Calculated properties

a mean-field microkinetic model on rev-vdW-DF2 (worse than guessing on published processes) gives thermal ALD of NiSi2 on Si-terminated NiSi2(111) from Ni(EtCp)2, then SiH4 (doses: 10 Pa for 2 s then 100 Pa for 10 s, with 5 s purges) (remark: this model missed its lab check; growth from the precursor alone may be false; the model has no sink for the precursor's carbon, so any that stays limits growth; saturation is unsure, as dense layers rebuild the surface; unlimited, CVD-like growth from an endless supply of gas, off the film's composition, with solid C favoured) a net Ni growth per cycle (300 °C) of 68 atoms/nm² and a net Si growth per cycle (300 °C) of 1.8 atoms/nm².
r²SCAN+rVV10 gives the reaction Ge-Ge + HCl → Ge-Cl + H-Ge of one molecule with one Ge-Ge bond in amorphous GeSe (at one 2.59 Å bond picked for a low product, with the attacked Ge bonded to 2 Se and 1 Ge, and the leaving Ge to 3 Se and 1 Ge at angles of 107°, 116° and 122° to the bond) (remark: this method missed its lab check on reaction energies; a learned potential made the glass; the molecule splits at another bond first) a free energy of reaction (each gas at 1 bar, 25 °C) of 0.04 eV, a free energy of reaction (each gas at 1 bar, 400 °C) of 0.58 eV and a free energy of reaction (each gas at 1 bar, 900 °C) of 1.26 eV.
PBEsol ΔSCF on r²SCAN+rVV10 geometries predicts that a Cl atom (bonded to Al, and to Hf of the surface; one of 2 alike) of intact adsorbed AlCl3 on a-HfO2 with F coverage of 6.7 nm⁻² (surface coverage 0.84 nm⁻²) (remark: not checked against measurements; one small patch, and a learned potential made the glass; the surface is metastable, as it has a lower form) has a core-level Cl 2p3/2 binding-energy shift (relative to Cl bonded to Al in gaseous AlCl3) of -0.58 eV.
PBEsol on HSE06 geometries predicts that the Mg_Si-Mg_Si complex in 4H-SiC (S = 2 defect in 4H, Q = 0, occupying Si_h and Si_k, ~C1 symmetry) (remark: a state with opposed spins is lower; the ground state is unsure) has a net spin on all the C atoms of 3.54 electrons, a net spin on all the Mg atoms of 0.19 electrons and a net spin on all the Si atoms of 0.27 electrons.
HSE06 predicts that V_O + S near the interface of a-HfO2 on a-SiO2 (1.2 Å from interface 1 on the amorphous HfO2 side) (remark: one site in one model; the passivant doesn't stay bonded at the defect) has a net spin moment (charge state +6) of 0.00 μB, a length of the S atom's shortest bond, to O (charge state +6) of 1.507 Å and an intrinsic atomic orbital (IAO) charge of the S atom (charge state +6) of 1.73 e.
r²SCAN+rVV10//rev-vdW-DF2 predicts that CHCHCCHCHCHCO(ads) → CHCHCHCCHCH(ads) + CO(ads) on Rh(100) (remark: not checked against measurements) has a reaction energy (each species adsorbed separately) of -0.26 eV.
HSE06 on r²SCAN geometries gives an Mg atom inserted into amorphous ZrSiO4 (Fermi level at the middle of the band gap) (remark: not checked against measurements; a learned potential made the glass) a most stable charge state of 2 e.
r²SCAN+rVV10 predicts that a surface Ti atom (bonded to 5 N, and to O of the adsorbate; level with the adsorbate-free surface's top heavy atom) beside the adsorbed product of the step CoCp(CO)2 → Co(C5H5)(CO)* + CO* on TiN(100) (clean surface) (surface coverage 0.86 nm⁻²) (remark: the product may have lower forms) has a shortest bond length Ti-N of 2.09 Å, a longest bond length Ti-N of 2.13 Å and a bond length Ti-O (to the adsorbate) of 2.19 Å.
r2SCAN predicts that an O atom (bonded to 1 In and 2 Ga; 3.43 Å from the defect) at interstitial H (charge -1; as a hydroxyl; nearest metals Ga at 2.6 Å, In at 2.6 Å, In at 2.6 Å, Ga at 3.1 Å and In at 3.2 Å) in amorphous indium gallium oxide with an atomic In:Ga ratio of 1:1 (remark: such values missed their lab check; a learned potential made the glass; it may ionize in a larger cell; metals trap two of the electrons, and in HSE06 such forms are almost never as stable as charge +1; includes a lasting rearrangement of the glass) has a quadrupole coupling C_Q of ¹⁷O of 5.60 MHz and a field-gradient asymmetry η of 0.49.
r²SCAN+rVV10//rev-vdW-DF2 predicts that the reaction AlH2(dmap)* → AlH(dmap)* + H* on Al/Cu-terminated θ-CuAl2(101) (dmap: 1-dimethylamino-2-propoxide) (remark: the same calculation in rev-vdW-DF2 missed its lab check; a bond is so stretched that an adsorbate may be little more than its pieces; the path may not begin at the reactant's pose) has an activation barrier from the adsorbed reactant of 0.32 eV.
LAK on r²SCAN geometries gives an O atom (bonded to 2 In and 1 Ga; 2.92 Å from the defect) at an O vacancy with one H 4.1 Å away (charge -1; as H on metal; the missing O was bonded to 3 In and 1 Ga; the metals nearest to the vacant site are In at 1.6 Å, In at 1.7 Å, In at 2.5 Å, In at 3.3 Å and In at 3.4 Å) in amorphous In-Ga-Zn oxide (In:Ga:Zn = 4:1:1) (remark: such values missed their lab check; a learned potential made the glass; it may ionize in a larger cell; metals trap two of the electrons, and in HSE06 such forms are almost never as stable as charge +1) a quadrupole coupling C_Q of ¹⁷O of 4.21 MHz.
PBEsol gives P42/nmc tetragonal HfO2, Mg on 6.25% of cation sites, compensating O vacancies on 3.12% of O sites (on a (001) polar-phase template at -2% epitaxial strain, in its own energetically favored orientation, one Hf30Mg2O62 quasirandom configuration) (remark: not checked against measurements; the tetragonal cell is distorted, and is tetragonal only on average) a shortest edge of the pseudocubic cell of 4.923 Å, a middle edge of the pseudocubic cell of 5.099 Å and a longest edge of the pseudocubic cell of 5.157 Å.
PBEsol on HSE06 geometries predicts that Ca on Y's site next to Ge on Y's site in cubic Y2O3 in Ia-3 (charge +1, spin 1/2, on the Y site with 6 O at a mean 2.28 Å and the Y site with 6 O at a mean 2.28 Å, about C1 symmetry, nucleus: Y with 6 O at 2.24 to 2.36 Å, 4.95 Å from the atom with the most spin) has a net spin on the atom (in its Voronoi cell) of 0.003 electrons.
r²SCAN+rVV10 predicts that the reaction SiH3Cl(g) → SiH2Cl* + H* (dissociative adsorption) at two top atoms that face each other across a trough (bare Si and bare Si) on H/Si(110) surface, H-covered everywhere but the reaction site (1.25 nm² surface cell) has a zero-point correction to the activation barrier (from the adsorbed state) of -0.06 eV, a zero-point correction to the transition-state energy (relative to the separated reactants) of -0.05 eV, a zero-point correction to the adsorption energy before reaction of 0.01 eV and a zero-point correction to the reaction energy (from the separated reactants to the product) of 0.05 eV.
LC-ωPBE-D3(BJ)/SMD//B3LYP-D4 gives the aqueous Si(GeH3)3-OH + HF reaction (Si–O cleavage, SiGe cluster model) (3 additional explicit H₂O, etchant at 1 mol L⁻¹, associative reaction path) (remark: this method missed its lab check; in ωB97M-V/SMD it lies below a neighboring minimum, so is no barrier from that side) a Gibbs energy of the first transition state relative to the separated reactants (Si-F forms and 2 H transfers, 25 °C) of 61.0 kJ/mol.
r²SCAN on HSE06 geometries gives the N_O-Li_i complex in wurtzite ZnO (charge +1, spin 1/2, about Cs symmetry, nucleus: Zn with 3 O at 1.97 to 2.00 Å and 1 N at 1.98 Å, 1.98 Å from the atom with the most spin) (remark: the isotropic part lacks core polarization) an isotropic ⁶⁷Zn hyperfine coupling a of -12.4 MHz and an axial ⁶⁷Zn hyperfine coupling b (A∥ = a + 2b) of 4.43 MHz.